Calculated properties

Task: estimate the DFT-PBEsol result for Co1 Hf1 Si1 (Pnma) (under biaxial strain of -2% in the (010) plane).
Answer: DOS within ~0.4 eV of EF 0.697 states/eV per atom, E_strained − E_unstrained 12.00 meV atom⁻¹ and mean biaxial stress (tension positive) -6.910 GPa

Task: estimate the MS1 result for C18H4I4N4S4 (P-1) (at 4 GPa).
Answer: orientationally averaged effective hole mass (harmonic average) 1.491 m_e

Q: What does DFT-r2SCAN give for Cd3 Se1 Sn1 Te3 (Amm2)?
A: The atomic volume is 33 A^3/atom.

Q: What does GW (G0W0@PBEsol) give for C₇H₄BrNS (P2₁) (at 1.5 GPa)?
A: The computed Eg is 4.1 eV.

Task: estimate the DFT-r2SCAN result for R-niobia (uniaxial strain ε = +1.2% along [001]).
Answer: electron band mass 0.72 m_e
Experiment gives Nb2O5 (α) an electron mass of 4 m_e (oxygen-deficient, n-type, Seebeck effect).

Q: What does r2SCAN+D3(BJ) give for urea phase IV (CH₄N₂O) (at 2 GPa)?
A: The computed minimum vertical band gap is 6.151 eV.

Task: estimate the HSE12s result for Al2 Ge3 (Fmmm).
Answer: computed Eg 0.0 eV

Task: estimate the r2SCAN+D3(BJ) result for Cu2TeBr6 (R-3).
Answer: C33 24.21 GPa, C44 5.61 GPa and Poisson's ratio νH in the Hill approximation 0.294

Q: What does DFT (LDA) give for S2 Se2 Sn2 Te2 Ti1 (C2/m) (under biaxial strain of -3% in the (100) plane)?
A: The computed Eg is 0.0 eV.

Q: What does DFT-r2SCAN give for Ge2 Ni1 Pd1 Pt2 (P3m1) (uniaxial strain ε = +3% along [11̄00])?
A: The average Poisson strain is -1.204 %.

Task: estimate the MACE-MPA-0 (machine-learned potential) result for Ga1 Ni1 Se2 (Pmn2₁).
Answer: atomic volume 21 A^3/atom

Q: What does DFT-HSE06 give for As1 Cu3 S3 Se1 (Amm2) (remark: doubtful)?
A: The computed Eg is 0.5 eV.

Task: estimate the mBJ result for ordered In₀.₅Al₀.₅Sb (R3m) (under biaxial strain of +1% in the (0001) plane).
Answer: electron band mass 0.07 m_e

Task: estimate the PET-OMAD-S (machine-learned potential) result for Br5 Rb2 S1 Ta1 (I4mm).
Answer: atomic volume 31 A^3/atom

Q: What does PET-OMat-S+D3(BJ) (machine-learned potential) give for Ga1 S1 Se1 Tl1 (P3m1) (uniaxial strain ε = +2.25% along [11̄00])?
A: The E_strained − E_unstrained is 2.214 meV atom⁻¹ and the σ (uniaxial, tension positive) is 1.246 GPa.

Task: estimate the OFR2 result for AgNaIn2Te4 (I-42m).
Answer: atomic volume 35 A^3/atom